DFT results

Within r2SCAN, Li4Fe4GeAs3 (space group P4mm) is found to have a maximum local magnetic moment of 2.74 Bohr magnetons, a magnetic polarization J of 0.00 T, an abs((N_↑ − N_↓)/(N_↑ + N_↓)) at E_F of 0.00 % and a magnetic energy difference ΔE = E_other − E_FM (lowest-energy other order) of -108 meV per magnetic atom.

The (001) surface of Al2 Lu1 O6 Sc1 (space group Pmc21) was studied in r2SCAN, where its surface energy γ equals 1.8 J m-2.